Simulation summary

Task: estimate the r²SCAN+rVV10 result for CsCd2InCl6 (Cmcm, #63).
Answer: E_above_hull 67 meV per atom, atomization energy per atom 2.90 eV per atom and density 4.21 g cm⁻³

Task: estimate the HSE06 result for Fr2SiF6 (Fm-3m, #225).
Answer: calculated smallest direct band-gap energy E_g,dir 8.73 eV, bandgap calculated with spin–orbit coupling (SOC) 8.45 eV and calculated spin-orbit-corrected direct band-gap energy 8.51 eV